crystal & symmetry & case & functional & work function φ [eV] \\
\hline
monoclinic LaCoAl & C2/m & (2 0 1) facet, no spin & PBEsol & 3.74 \\